r2SCAN gives In3PtPd2Ti3 (P-62m) (+3.6% uniaxial strain along [0001], other dimensions held) a net magnetic moment μ of 0.23 μ_B/atom.
PBEsol+SOC gives Co9CrSc2 (P4/mmm) (remark: doubtful) a net magnetic moment μ of 0.65 μ_B/atom.
rVV10 gives Mn3VNb2 (P6_3/mmc) (spins 120° order) (remark: doubtful) a net magnetic moment μ of 0.00 μ_B/atom.
r2SCAN predicts that Fe9O10 (P-1) (remark: not the ground state) has a net magnetic moment μ of 2.00 μ_B/atom.